First-principles data

Rb2Ga2Se3S (P1) by DFT-PBEsol → B0 15 GPa
Ag3BiO4 (P-43n) by DFT-PBEsol → B0 122 GPa
NiAu5Cu6 (Cmmm) by MACE-MPA-0 (machine-learned potential) → B0 137 GPa
VTeSe4 (P-1) by rVV10 → B0 25 GPa
Pt3Pd2Ga (C2/m) by DFT-PBEsol → B0 231 GPa
Sb6Se6Te2S (Cm) by MACE-MPA-0+D3(BJ) (machine-learned potential) → B0 30 GPa
Be4CdZn3Te8 (P3m1) by SG4 → B0 53 GPa
Hf2MnB2 (P4/mbm) by DFT-r2SCAN → B0 216 GPa
Ti4HfGe3 (I4/mcm) by PET-OMat-S (machine-learned potential) → B0 127 GPa
CaBiS2Br (C2/m) by MACE-MPA-0 (machine-learned potential) → B0 29 GPa
K2CuIrH6 (P-3m1) by DFT-PBEsol → B0 27 GPa
ZrBrClI2 (C2) by PET-OMat-S+D3(BJ) (machine-learned potential) → B0 10 GPa
Ta2Pt (I4/mmm) by PET-OMAD-S (machine-learned potential) → B0 237 GPa
Mg4Pt3 (R-3m) by DFT-PBEsol → B0 101 GPa
half-Heusler HfRhAs (F-43m) by DFT-PBEsol → B0 169 GPa
ZnHfN2 (I-42d) by DFT-PBEsol → B0 154 GPa
ordered ScTe0.5S0.5 (P63/mmc) by DFT-PBEsol → B0 90 GPa
HfNb2Ir9 (P-3m1) by DFT-r2SCAN → B0 326 GPa
ReFeP (Pnma) by PET-OMat-S (machine-learned potential) → B0 277 GPa
Co4NiAl5 (P4/mmm) by MEAM (force field) → B0 161 GPa
Al3Ga5As7Sb (Pm) by MACE-MPA-0+D3(BJ) (machine-learned potential) → B0 74 GPa
Ga4BAs3Sb2 (R3m) by MACE-MPA-0 (machine-learned potential) → B0 63 GPa
CaNbB4 (P6/mmm) by DFT-PBEsol → B0 195 GPa
TaNb2WC4 (R3m) by DFT-PBEsol → B0 343 GPa
Bi2Sb2STe5 (P2/m) by rVV10 → B0 33 GPa
Ti3TaC2N2 (R-3m) by SevenNet-l3i5 (machine-learned potential) → B0 311 GPa
MgScZr (I4mm) by PET-OMat-S (machine-learned potential) → B0 54 GPa
Zr4Ta2Si4C (C2/m) by DFT-PBEsol → B0 109 GPa
L12 Pt3Pb (Pm-3m) by DFT-r2SCAN → B0 192 GPa
CaIrInGa2Al (Pmma) by SevenNet-l3i5 (machine-learned potential) → B0 73 GPa
Zr5Pt (Cmmm) by EAM (force field) (remark: doubtful: it relaxed to a cell whose proportions differ from the given one's by over 8%) → B0 112 GPa
Ta5Nb4Pt (P4/mmm) by PET-OMat-S (machine-learned potential) → B0 186 GPa